crystal; space group; functional; remark; formation energy referenced to the Cm phases of InGaP2 and InGaSb2 [meV atom⁻¹]
In3Ga3Sb5P; Cm; r²SCAN+SOC; doubtful: it includes the strain energy of another functional's geometry; 37.73
InGaSbP; Cm, monoclinic; HISS; -; 54.01